{"compound": "RbCuAuCl6", "space_group": "P1", "method": "r2SCAN+U+rVV10", "Cu spin moment magnitude (with SOC) [μB]": 0.56, "total spin moment M_spin with spin–orbit coupling (SOC) [μB per formula unit]": 1.00}
{"compound": "SrCoZn2Ga", "space_group": "P4/mmm", "method": "r²SCAN", "interband part of Im ε(ω) at a photon energy of 3 eV": 17, "interband part of Im ε(ω) at a photon energy of 5 eV": 6.1}
{"compound": "Ca3LaS4", "space_group": "Cmmm, #65", "method": "r²SCAN", "real part of the dielectric function at 633 nm": 2.2, "imaginary permittivity ε″ at 633 nm": 1.0}
{"compound": "Ra(OH)At·4H2O", "space_group": "P-1, #2", "method": "r2SCAN+rVV10", "enthalpy of formation [eV/atom]": -1.30}
{"compound": "FeV2O5", "space_group": "Cmcm, #63", "method": "r2SCAN+U", "elastic shear modulus [GPa]": 78.8, "Young's modulus [GPa]": 208, "transverse contraction ratio": 0.32, "calculated density [g/cm3]": 4.41, "bulk modulus (K) [GPa]": 189, "universal elastic anisotropy (A_U)": 0.30}
{"compound": "Ba5Os3O15Cl", "space_group": "P63cm, #185", "method": "r²SCAN", "average Bader volume per Ba atom [Å³]": 23.8, "average Bader volume per Os atom [Å³]": 11.5, "average Bader volume per Cl atom [Å³]": 34.1, "average Bader volume per O atom [Å³]": 14.7}
{"compound": "ZnMo2O4", "space_group": "P1, #1", "method": "r2SCAN+U", "Zn–O nearest-neighbor distance [Å]": 1.86, "Mo–O nearest-neighbor distance [Å]": 2.09}
{"compound": "La6PdGe2", "space_group": "P-62m", "method": "r²SCAN", "elastic stiffness C11 [GPa]": 63.0, "elastic stiffness C12 [GPa]": 38.1, "elastic stiffness C13 [GPa]": 41.1, "elastic stiffness C33 [GPa]": 77.4, "elastic stiffness C44 [GPa]": 24.4}
{"compound": "CaMgPt2P2", "space_group": "Pmc21, #26", "method": "r²SCAN", "Drude plasma frequency [eV]": 1.88, "RMS Fermi velocity [×10⁵ m/s]": 3.92, "resistivity–mean free path product (ρλ) [×10⁻¹⁶ Ω m²]": 59.1, "plasma frequency along the direction where it is lowest [eV]": 1.40, "largest principal plasma frequency [eV]": 2.55, "ρ_0λ along the best axis [×10⁻¹⁶ Ω m²]": 33.4}
{"compound": "Ca2LaPt2", "space_group": "P21/m, #11", "method": "r²SCAN", "L* (CIELAB colour)": 73, "colour parameter a*": -1, "CIELAB b*": 12, "chroma in the CIE L*a*b* colour space": 12}
{"compound": "RbK3Zn2Pb2", "space_group": "Pm", "method": "r²SCAN", "energy above hull (E_hull) [meV per atom]": 7, "cohesive energy [eV/atom]": 1.70, "calculated density [g/cm3]": 4.14, "E_form (SOC) [eV/atom]": -0.224}
{"compound": "Ba2InBi2", "space_group": "P4/mbm, #127", "method": "r2SCAN+rVV10", "L* (CIELAB colour)": 70, "colour parameter a*": 0.00, "CIELAB b*": -4, "chroma in the CIE L*a*b* colour space": 4}
{"compound": "C28H18N4O4S4", "space_group": "P-1, #2", "method": "r2SCAN+rVV10", "2p-projected electron count per N site in the occupied bands": 3.5, "N 2p-band center vs. VBM (occupied states) [eV]": -5.90, "3p-projected electron count per S site in the occupied bands": 3.8, "S 3p-band center vs. VBM (occupied states) [eV]": -5.09}
{"compound": "Li2Cr2TiS6", "space_group": "C2/m, #12", "method": "HSE06", "calculated energy gap [eV]": 1.70}
{"compound": "Ca2Cu2Ag", "space_group": "P4/mbm, #127", "method": "r²SCAN", "remark": "metallic, and in good metals electrons carry most of the heat", "B/G": 2.80, "longitudinal wave speed c_L [km s⁻¹]": 3.85, "transverse sound velocity [km s⁻¹]": 1.89, "v_m [km s⁻¹]": 2.13, "Debye temperature (Θ_D) [K]": 228, "κ_L,min [W/mK]": 0.55}
{"compound": "Rb3TaTe4", "space_group": "I-43m, #217", "method": "r2SCAN+rVV10", "electron density-of-states effective mass [mₑ]": 1.5, "electron effective density of states (Nc) at 300 K [cm⁻³]": 4.4e+19, "energy difference between the first and second conduction bands [eV]": 0.00, "effective mass of a hole (m*_h) [mₑ]": 0.99, "m_h* (DOS) [mₑ]": 2.0, "N_v at 300 K [cm⁻³]": 7.2e+19}